DFT results

Within PBE0-D4//rev-vdW-DF2, the sublimation 1/2 Ga2(NHtBu)2Cl4(s) → GaC4Cl2H10N(g) (molecular crystal, space group P21/c, 2 formula units per primitive cell) (remark: the same calculation in rev-vdW-DF2 missed its lab check on differences between like compounds) is found to have a static sublimation energy without vibrational contributions of 185.0 kJ mol⁻¹ and a ΔH_sub(298 K) of 178.3 kJ mol⁻¹.
Within PBEsol on HSE06 geometries, an oxygen–indium divacancy in InGaZnO4 in #10 (Ga and Zn ordered in rows, charge 0, spin 1/2, on the In site with 6 O at a mean 2.19 Å and the O site with 3 In and 1 Zn at a mean 2.12 Å, about Cs symmetry, nucleus: In with 6 O at 2.15 to 2.21 Å, 3.82 Å from the atom with the most spin) (remark: the isotropic part lacks core polarization) is found to have an isotropic part of the ¹¹⁵In hyperfine interaction of -0.79 MHz and a ¹¹⁵In dipolar hyperfine coupling T (A∥ = A_iso + 2T) of 0.28 MHz.
the Au(PH3) + Cl channel of gas-phase AuCl(PH3) dissociation was studied in B2GP-PLYP-D3(BJ)//ωB97X-D3(BJ) (remark: not checked against measurements), where its 0 K bond dissociation energy equals 4.45 eV.
gaseous ZrCl⁺ (triplet, cation of: zirconium monochloride) was studied in r²SCAN-D4//ωB97X-D3(BJ) (remark: the singlet is spin-contaminated, so the true gap is probably about twice this), where its S–T gap E_singlet − E_triplet (without ZPVE) equals 0.21 eV.
Within rev-vdW-DF2, Mo(cyclo-C(CHCH3)CHCHCHCH)* → Mo* + cyclo-C(CHCH3)CHCHCHCH* on Mo(110) (remark: this method missed its lab check; the barrier may be far too high, as the path may not begin at the reactant's lowest pose) is found to have a forward activation barrier from the adsorbed reactant of 0.38 eV.
Within r2SCAN, an O vacancy (charge +1) in non-crystalline In–Ga–Zn oxide with [In]:[Ga]:[Zn] = 1:1:2 (remark: not checked against measurements; a learned potential made the glass; such forms are almost never the stable ones; some sites may ionize in a larger cell; some sites aren't minima in HSE06) is found to have a second-moment width √M2 of the whole EPR spectrum from In, Ga and H hyperfine couplings (mean value for 36 sites) of 169.6 mT, a minimum standard deviation of the full EPR spectrum due to In, Ga and H hyperfine coupling among 36 sites of 17.0 mT, a largest overall EPR linewidth (standard deviation) from In, Ga and H hyperfine interactions across 36 sites of 521.9 mT and a 1σ scatter over 36 sites in the square root of the second central moment of the full ESR spectrum from In, Ga and H hyperfine splittings of 149.8 mT.
gas-phase fragmentation of the Mg(CF3)2⁻ anion to Mg(CF3)⁻ and neutral CF3 was studied in ωB97M-V//ωB97X-D3(BJ) (remark: not checked against measurements), where its energy of dissociation at 0 K equals 2.55 eV.
A P interstitial in α-Si3N4 in #159 (optimal growth conditions for doping, P at 0 eV on a chemical-potential scale where the pure element is 0) was studied in r²SCAN with HSE06 band edges (remark: a lower state may be missing; not checked against measurements), where its defect formation energy ΔHD,q (q = +2, EF = EV) equals 0.81 eV, its defect formation energy ΔHD,q (q = +1, EF = EV) equals 2.81 eV, its defect formation energy ΔHD,q (q = 0, EF = EV) equals 5.35 eV, its defect formation energy ΔHD,q (q = -1, EF = EV) equals 8.87 eV, its defect formation energy ΔHD,q (q = -2, EF = EV) equals 13.81 eV and its defect formation energy ΔHD,q (q = -3, EF = EV) equals 18.74 eV.
A Ga atom (neighbours O at 1.95, 1.96, 1.98 and 1.99 Å; H at 1.72 Å; nearest metal Ga at 3.00 Å; 1.72 Å from the defect) at an O vacancy holding one H (charge +1; as H on metal; the missing O was bonded to 3 Ga; nearest metals Ga at 1.9 Å, Ga at 2.1 Å, Ga at 2.3 Å, In at 3.0 Å and Ga at 3.4 Å) in amorphous In-Ga oxide (In:Ga = 1:5) was studied in LAK on r²SCAN geometries (remark: such values missed their lab check; a learned potential made the glass), where its ⁷¹Ga quadrupole coupling constant (C_Q) equals 16.6 MHz and its electric field gradient asymmetry parameter equals 0.70.
Within ωB97M-V//r²SCAN+rVV10, the reaction [C4H10O3P]H* + HfCl4 → [C4H10O3P]HfCl3* + HCl at a full inhibitor layer of butylphosphonic acid (bound by BuPO3H2 + OH* → PC4H10O3* + H2O; 3.4 per nm²) on amorphous TiO2 with 4.1 OH per nm² (1.46 nm² cell) (remark: not checked against measurements; one patch of a glass that a learned potential made) is found to have a ΔE_rxn (separated reactants → separated products) of -0.98 eV.
An O atom (in OH; bonded to H, and to 3 Ru of the surface) of the adsorbed product of the step H2O → OH* + H* (H2O dissociates at a bond to H) on bare Ru(0001) (coverage 0.99 per nm²) was studied in RPBE ΔSCF on r²SCAN+rVV10 geometries (remark: not checked against measurements; the product may have lower forms), where its ΔBE(O 1s) vs. O bonded to 2 H in gas-phase H2O, after adding the work function Φ of the adsorbate-free surface equals -3.57 eV.
The reaction Zn(Me2amd)2* + 2 H* (on O) → Zn vacancy holding 2 H + Zn(Me2amd)2(g) (Me2amd = N,N'-dimethylacetamidinate) at a top Zn atom (originally bonded to 3 O) on clean wurtzite ZnO(10-10) surface (cell area 1.34 nm²) was studied in r²SCAN+rVV10 (remark: not checked against measurements; a state may be metastable; crowded by its periodic images), where its E_des of the etch product equals 4.20 eV.
rutile TiO2 with 2 Ga for Ti and 1 O vacancy in 8 formula units (lowest arrangement found, (110) film clamped to the lattice of SnO2, space group P1, the ideal rutile cell's axes a ≤ b) was studied in PBEsol (remark: the same calculation in PBEsol on the r2SCAN+rVV10 structure missed its lab check; for one orientation of the dopants), where its optical relative permittivity parallel to a equals 5.63, its b-axis optical permittivity equals 5.77 and its optical dielectric constant along the c axis equals 6.31.
the gas-phase dissociative ionization e⁻ + Co(CO)4 → Co(CO)3⁺ + CO + 2 e⁻ was studied in B2GP-PLYP-D3(BJ)//ωB97X-D3(BJ) (remark: not checked against measurements; spin-contaminated), where its 0 K thermochemical threshold energy equals 8.74 eV.
Within HSE06 ΔSCF, a Si atom (bonded to 1 O at 1.68 Å and 2 Si at 2.40 Å; 2.5 Å from the defect's centre; 1.3 Å into the Si from the interface) at a regular Si-Si bond with added F (charge -1; 1.2 Å into the Si from the interface) in a stack of nitrogen-containing SiO2 on the (001) surface of silicon (remark: atoms' shifts narrowly missed their lab check; one small model of the interface; atoms move off their sites; the frozen core made Si's shifts 12% too large in test molecules) is found to have a binding-energy shift of the Si 2p photoemission line from its mean position in the defect-free Si interior of -0.07 eV.
Pt(CH3)3 adsorbed on Pt(111) was studied in RPBE//rev-vdW-DF2 (remark: the same calculation in rev-vdW-DF2 missed its lab check), where its formation energy relative to Pt(s), CH4(g) and H2(g) equals 2.63 eV.
thermal ALD of TiAl on Al-terminated γ-TiAl(110) from Ti(CH3)Cl3, then AlH(CH3)2 (doses: 10 Pa for 2 s then 100 Pa for 10 s, with 5 s purges) was studied in a mean-field microkinetic model on r²SCAN+rVV10//rev-vdW-DF2 (worse than guessing on published processes) (remark: this model missed its lab check; growth from the precursor alone may be false; the model has no sink for the precursor's carbon, so any that stays limits growth; some by-products' volatility is assumed; saturation is unsure, as dense layers rebuild the surface; the slab's lower magnetic state isn't used; unlimited, CVD-like growth from an endless supply of gas, off the film's composition, with solid TiC favoured; the amount may depend on the film's assumed reach; the co-reactant alone keeps depositing its own metal; the precursor alone deposits more if its residues can form a compound), where its net Al loading per cycle at T = 300 °C equals 98 atoms/nm², its net Ti loading per cycle at T = 300 °C equals 30 atoms/nm², its net Al loading per cycle at T = 400 °C equals 740 atoms/nm² and its net Ti loading per cycle at T = 400 °C equals 44 atoms/nm².
Within rev-vdW-DF2 on r²SCAN+rVV10 geometries, In adatom on free-standing single-layer hexagonal BN with a four-atom vacancy (one N plus its three nearest neighbours) and 6 O-substituted rim atoms (remark: the same calculation in r2SCAN+rVV10 missed its lab check) is found to have a depth of the deepest binding site below the free-atom energy (positive if bound) of 0.43 eV, an energy at the top of the pass-through barrier, relative to the atom far from the sheet of 0.54 eV, an energy of the most strongly bound site measured from the adatom state on the pristine sheet of -0.14 eV and an energy difference between the penetration transition state and an adatom on the pristine sheet, positive if the transition state is higher of 0.83 eV.
The recoil ejection of N from the surface of bare (10-10)-oriented GaN surface (kick 50° from the outward normal at a random open azimuth to the N atom, which has 3 N-Ga bonds to the surface and is outermost, 0.99 nm² cell at 0 K, one trajectory after a recoil of 8.592 eV) was studied in r²SCAN molecular dynamics, where its displacement of N along the outward surface normal after 7.93 fs equals 0.54 Å, its displacement of N along the outward surface normal after 15.35 fs equals 1.02 Å, its displacement of N along the outward surface normal after 25.76 fs equals 1.56 Å, its displacement of N along the outward surface normal after 36.53 fs equals 2.01 Å, its displacement of N along the outward surface normal after 52 fs equals 2.55 Å and its displacement of N along the outward surface normal after 69.11 fs equals 3.01 Å.
Cl loss from adsorbed SiCl2N(C(CH3)(NCH(CH3)2))(CH(CH3)2) to give SiClN(C(CH3)(NCH(CH3)2))(CH(CH3)2)* and Cl* on the Si termination of CoSi2(111) was studied in r²SCAN+rVV10//rev-vdW-DF2 (remark: not checked against measurements), where its ΔrE for separately adsorbed species equals -0.11 eV.
Within r²SCAN+rVV10 + transition-state theory with a kT/h prefactor, V_O defect in the interface region of a-HfO2 on a-SiO2 (5.5 Å into the amorphous HfO2 from interface 1, total charge 0, reaction: the O vacancy + H2 → 2 H on its cations) (remark: one path at one site in one model; not checked against measurements) is found to have a log10 of the ZPE-corrected reverse rate constant in s⁻¹ at 125 °C of -15.0 and a log10 of the ZPE-corrected reverse rate constant in s⁻¹ at 400 °C of -3.4.
an M-phase (P21/c) Hf0.5Zr0.5O2 (111) film with 8 layers of metal ions and vacuum on both sides (clean slab, Hf planes alternating with Zr planes, in-plane lattice optimized, areas referred to the as-cut slab) was studied in one-shot HSE06 on r²SCAN+rVV10 orbitals and geometries (remark: not checked against measurements), where its surface energy (mean of both faces) equals 1.25 J m-2 and its energy difference E − Em (m: bulk monoclinic P21/c phase) equals 239.0 meV per cation.
Within HSE06 on r²SCAN geometries, an O atom (bonded to 2 In, 1 Ga and 1 Zn; 3.62 Å from the defect) at interstitial H (charge -1; as a hydroxyl; nearest metals Zn at 2.5 Å, Ga at 2.5 Å, In at 2.8 Å, Zn at 2.8 Å and In at 3.0 Å) in non-crystalline In–Ga–Zn oxide with [In]:[Ga]:[Zn] = 2:2:1 (remark: such values missed their lab check; a learned potential made the glass; metals trap two of the electrons, and in HSE06 such forms are almost never as stable as charge +1) is found to have a nuclear quadrupole coupling constant C_Q of ¹⁷O of 5.99 MHz.
The reaction O-H* + Ru(PhEt)(Et-chd) → O-Ru(PhEt)(Et-chd·H)* (Ru(PhEt)(Et-chd) = (1-ethyl-1,4-cyclohexadiene)(ethylbenzene)ruthenium) on methylated amorphous SiO2 with 2.8 × 10¹⁴ Si-CH3/cm² and 1.4 × 10¹⁴ OH/cm² (SiOCH model) (supercell area of 1.45 nm²) was studied in optB88-vdW//r²SCAN+rVV10 (remark: r2SCAN+rVV10 missed its lab check on barriers; a lower path may exist; one patch of a glass that a learned potential made; the slab may have a lower form), where its activation barrier relative to the adsorbed state equals 1.26 eV and its ΔETS (vs. separated reactants) equals 0.12 eV.
Within scalar-relativistic Hartree-Fock, a neutral Re atom interacting with a second neutral Re atom in vacuum (lowest state found, E(AB) − E(A) − E(B)) (remark: not checked against measurements) is found to have an interatomic potential at 1 Å of 281.4 eV.
Within LAK on r²SCAN geometries, an O atom (bonded to 2 Ga and 1 Zn at 1.82 to 2.02 Å) in amorphous In-Ga-Zn oxide (In:Ga:Zn = 1:2:1) (defect-free, quenched sample 3) (remark: such values missed their lab check; a learned potential made the glass) is found to have a nuclear quadrupole coupling constant C_Q of ¹⁷O of 4.52 MHz.
Within r2SCAN, slip by 1/2[1-10] on (111) in C in Fd-3m (in the glide set) (remark: not checked against measurements) is found to have a γ_usf, relaxed parallel as well as perpendicular to the slip plane of 5858 mJ/m² and a u_max/u_slip on the γ-line, relaxed both normal to the plane and sideways of 0.25.
Within ωB97M-V//ωB97X-D3(BJ), the gas-phase reaction CH3CH2SH + Si(O)(OSiH3)3 → CH2CH2SH + Si(OH)(OSiH3)3 (second reactant: a molecular model of a non-bridging oxygen, which is an Si-O radical; surface modeled: silica) (remark: not checked against measurements) is found to have an enthalpic barrier at 298 K from infinitely separated reactants along the doublet reaction path of -16.8 kJ mol⁻¹.
Within rev-vdW-DF2, BO adsorbed on the Al/Rh termination of RhAl(110) (remark: this method missed its lab check) is found to have a ΔEf (vs. BH3(g), H2O(g), H2(g)) of -2.12 eV.
Within harmonic transition-state theory on optB88-vdW//rev-vdW-DF2, the dissociation of adsorbed CH3C(C)CCH3 into adsorbed CH3C(C)CCH2 and adsorbed H on the Ru/Si-terminated (110) surface of CsCl-type RuSi (remark: the same calculation in rev-vdW-DF2 missed its lab check on barriers) is found to have a decadic logarithm of the forward rate coefficient in s⁻¹ at 200 °C of 4.6, a decadic logarithm of the forward rate coefficient in s⁻¹ at 300 °C of 6.0, a decadic logarithm of the forward rate coefficient in s⁻¹ at 400 °C of 7.0 and a log10 of the site-normalized backward rate constant in s⁻¹ at unit coverages, 300 °C of 8.6.
Pd incorporated on the Al sublattice in α-Al2O3 (spin magnetic moments of 2 and 1 μB in charge states -1 and -2, respectively) was studied in r2SCAN (remark: such barriers missed their lab check, and real ones can be far lower), where its Marcus activation energy for electron capture by the defect in charge state -1 equals 0.06 eV and its Marcus activation energy for hole capture by the defect in charge state -2 equals 2.29 eV.
Within r²SCAN with HSE06 band edges, Bi incorporated on the C sublattice in beta-SiC (remark: such peaks were too low in GaN; this method missed its lab check on levels) is found to have a photoluminescence peak energy for radiative recombination of a conduction-band electron with the defect in charge state +2 of 1.59 eV.